| compound | space group | system | theory | averaged surface energy E$_{surf}$ [J m-2] | average isotropic surface stress (positive = tensile) [N/m] |
|---|---|---|---|---|---|
| Ca3Ga4Ge2 | C2/m | (100) surface, ending in Ca over Ga and, on the other side, ending in Ge over Ga | DFT (r2SCAN) | 0.95 | 0.1 |